Computed values

freestanding (101)-oriented tetragonal HfO2 (P42/nmc) thin film with a thickness of 3 cation layers, top and bottom surfaces each with 4 H2O added per 45 Å², Miller indices of the 3.6 × 3.6 × 5.2 Å cell by PBEsol on r2SCAN+rVV10 geometries (remark: the same calculation in r2SCAN+rVV10 missed its lab check; it may have no barrier to the lower form; only metastable) -> surface energy (mean of both faces, relative to the crystal and free H2O at 0 K) -0.35 J/m², energy change from the bare film (per H2O taken up, negative if favorable) -1.103 eV